At the HSEsol level, a (110) slab of tetragonal Ba₃Mg₄La (P4/mmm) (5.9 Å thick) shows a computed band gap of 0.00 eV.
At the DFT-PBEsol level, trigonal YCuS₂ (P3m1) shows a mean electron effective mass of 0.66 electron masses.